Computed values

## Sc2InAlGaN5 [Imm2]
PBEsol results
mean nearest-neighbour (NN) distance of gallium for a coordination number of 6: 2.159 Å

## Al₄GaInSc₆N₁₂ [P1̄]
PBEsol results
mean nearest-neighbour (NN) distance of gallium for a coordination number of 6: 2.147 Å

## Al₂GaInSc₈N₁₂ [P1̄]
r²SCAN results
mean nearest-neighbour (NN) distance of gallium for a coordination number of 6: 2.180 Å

## monoclinic GaAlO₃
PBEsol results
mean nearest-neighbour (NN) distance of gallium for a coordination number of 6: 2.001 Å

## GaAl₂Li₃O₆ [C2/m]
PBEsol results
mean nearest-neighbour (NN) distance of gallium for a coordination number of 6: 1.989 Å
mean nearest-neighbour (NN) distance of aluminum for a coordination number of 6: 1.924 Å